r²SCAN+rVV10 with HSE06 band edges predicts that P-4m2 Ga2AsP(001) [zincblende (100)] on C2/m Gd3BiO3(100) (remark: 4f levels left out) has a valence band offset Ev(film) − Ev(substrate) of -1.13 eV and a conduction band offset Ec(film) − Ec(substrate) of 0.0124 eV. r²SCAN+rVV10 with HSE06 band edges predicts that Pm-3m MgAu(100) on Cmce LaOS(111) (remark: this method failed a lab check: a barrier's change between two metals on one substrate) has a ΦBn of 1.04 eV and a ΦBp of 1.48 eV. r²SCAN+rVV10 gives Ta2AlC(0001)/CdTe(110) (remark: this method failed a lab check: work of separation) a separation work of 2.10 J/m2. r²SCAN+rVV10 with HSE06 band edges predicts that the LaYO3(001)/TmNiSb(110) heterointerface (remark: 4f levels left out) has a valence band offset Ev(film) − Ev(substrate) of -2.93 eV and a conduction band offset Ec(film) − Ec(substrate) of 3.04 eV.